a-Ga2O3, Ga atom (bonded to 4 O; 3.43 Å from the defect) at an O vacancy holding one H (charge -1; as H on metal; the missing O was bonded to 3 Ga; nearest metals Ga at 1.4 Å, Ga at 1.7 Å, Ga at 2.1 Å, Ga at 3.1 Å and Ga at 3.5 Å) by r2SCAN (remark: not checked against measurements; a learned potential made the glass; metals trap two of the electrons; without the cell's charged background, about 0.2 eV higher per unit of positive charge; with the core hole its sign may differ) => Ga 1s binding energy shift without final-state effects, relative to the Ga average in the defect-free film -0.35 eV, defect-induced initial-state shift in the Ga 1s binding energy of the same atom -0.16 eV
the reaction Rh(CH2CHCH2)(CO)2* → Rh(CH2CHCH2)(CO)* + CO* on Si-terminated MnP-type RhSi(011) (axes b < a < c) precovered with 7.6 CH3 per nm², 1.58 nm² cell by rev-vdW-DF2 (remark: this method missed its lab check on clean surfaces' barriers; the layer rearranges into a higher form than its reference, and a lower one may exist; the barrier may be far too high, as the path may not begin at the reactant's lowest pose; the search may have missed a lower arrangement of the layer) => forward barrier Ea,fwd, referenced to the adsorbed reactant 0.82 eV